## tetragonal Nb2Mo3 intermetallic [#123], neutral vacant molybdenum site (Va(Mo)) (site 4 of 4), 40-atom supercell
r2SCAN results
electronic density of states near the Fermi level (within about 0.4 eV): 0.663 states/eV per atom

## monoclinic tantalum ruthenium silicide Ta2RuSi2 [#12], zirconium substituting for tantalum (Zr(Ta)) (10-fold site), on 1 of 12 sublattice sites
PBEsol results
electronic density of states near the Fermi level (within about 0.4 eV): 0.479 states/eV per atom

## hexagonal Co2Al5 intermetallic [#194], molybdenum substituting for aluminum (Mo(Al)) (next to 6 Al and 6 Co), on 1 of 20 sublattice sites
LDA results
electronic density of states near the Fermi level (within about 0.4 eV): 0.382 states/eV per atom

## WMoRu4Ir2 [Amm2], neutral Mo vacancy, 32-atom cell
PBEsol results
electronic density of states near the Fermi level (within about 0.4 eV): 0.851 states/eV per atom

## La4PtZn3 [P4/mmm], neutral Pt vacancy, 32-atom cell
SG4 results
electronic density of states near the Fermi level (within about 0.4 eV): 0.962 states/eV per atom

## orthorhombic Cd6SSe5 [#65], neutral vacant cadmium site (Va(Cd)) (site 4 of 4), 24-atom supercell
r2SCAN results
electronic density of states near the Fermi level (within about 0.4 eV): 0.496 states/eV per atom

## Au4SiSb11Se12 [Cm]
PBEsol results
electronic density of states near the Fermi level (within about 0.4 eV): 0.345 states/eV per atom

## hexagonal U3Fe2PtGa3 intermetallic [#174]
PBEsol results
remark: doubtful
electronic density of states near the Fermi level (within about 0.4 eV): 1.603 states/eV per atom
spin polarization near the Fermi level: 36.57 %
largest local magnetic moment (spin contribution): 1.023 Bohr magnetons
alloy formation enthalpy from the P-62m parent compounds UPtGa and UFeGa: -0.096 meV/atom

## Gd4RhIn [F-43m]
r2SCAN results
electronic density of states near the Fermi level (within about 0.4 eV): 0.870 states/eV per atom
spin polarization near the Fermi level: 11.73 %
GH: 26.41 GPa
aggregate Young's modulus Y (VRH): 69.16 GPa
second-order elastic constant C11: 96.86 GPa
second-order elastic constant C12: 42.22 GPa

## monoclinic CuIn intermetallic [#12]
LDA results
electronic density of states near the Fermi level (within about 0.4 eV): 0.244 states/eV per atom

## Hf2Ta3Nb2C7 [I4mm], B substituting for C (site 6 of 7), 14.3% B
r²SCAN+SOC results
electronic density of states near the Fermi level (within about 0.4 eV): 0.294 states/eV per atom

## orthorhombic W3ReS4Se4 [#25]
r²SCAN+D3(BJ) results
electronic density of states near the Fermi level (within about 0.4 eV): 0.187 states/eV per atom
spin polarization near the Fermi level: 11.39 %
largest local magnetic moment (spin contribution): 0.362 Bohr magnetons

## cubic CaMg2La intermetallic [#225]
r²SCAN+SOC results
electronic density of states near the Fermi level (within about 0.4 eV): 0.828 states/eV per atom

## hexagonal titanium selenide Ti3Se4 [#176], iridium substituting for titanium (Ir(Ti)), on 1 of 12 sublattice sites
PBEsol results
electronic density of states near the Fermi level (within about 0.4 eV): 0.634 states/eV per atom

## trigonal In3Ga3N4As2 [#156], tin substituting for gallium (Sn(Ga)) (site 2 of 3), on 1 of 9 sublattice sites
HSE06 results
electronic density of states near the Fermi level (within about 0.4 eV): 0.126 states/eV per atom

## orthorhombic scandium bismuth selenide Sc4BiSe3 [#47], neutral vacant selenium site (Va(Se)) (site 1 of 2), 32-atom supercell
r2SCAN results
electronic density of states near the Fermi level (within about 0.4 eV): 0.604 states/eV per atom

## orthorhombic Ca4Au3Zn intermetallic [#25]
r²SCAN+rVV10 results
electronic density of states near the Fermi level (within about 0.4 eV): 0.554 states/eV per atom

## cubic MgSc2Ir intermetallic [#225]
LDA results
electronic density of states near the Fermi level (within about 0.4 eV): 0.686 states/eV per atom

## orthorhombic Mg2Pd10Al3Ga intermetallic [#38]
SG4 results
electronic density of states near the Fermi level (within about 0.4 eV): 0.351 states/eV per atom
alloy formation enthalpy from the I4/mmm parent compounds MgPd5Al2 and MgPd5Ga2: -0.619 meV/atom

## hexagonal ScNi7 intermetallic [#187], palladium substituting for nickel (Pd(Ni)) (site 3 of 3), on 1 of 21 sublattice sites
SOGGA results
electronic density of states near the Fermi level (within about 0.4 eV): 1.340 states/eV per atom
spin polarization near the Fermi level: -39.30 %
net μ_spin per cell: 6.97 Bohr magnetons
largest local magnetic moment (spin contribution): 0.454 Bohr magnetons

## A15 V3Sn [Pm-3n], Re substituting for V, 1 in 24
r2SCAN results
electronic density of states near the Fermi level (within about 0.4 eV): 1.147 states/eV per atom

## HfZr6In [P4/mmm], neutral In interstitial, 32-atom cell
r2SCAN results
electronic density of states near the Fermi level (within about 0.4 eV): 1.071 states/eV per atom

## monoclinic AgAl intermetallic [#12], neutral vacant aluminum site (Va(Al)) (next to 4 Ag and 8 Al), 24-atom supercell
HSE06 results
electronic density of states near the Fermi level (within about 0.4 eV): 0.258 states/eV per atom

## tetragonal Ca2MgCu4 intermetallic [#140], scandium substituting for magnesium (Sc(Mg)), on 1 of 4 sublattice sites
r2SCAN results
electronic density of states near the Fermi level (within about 0.4 eV): 0.500 states/eV per atom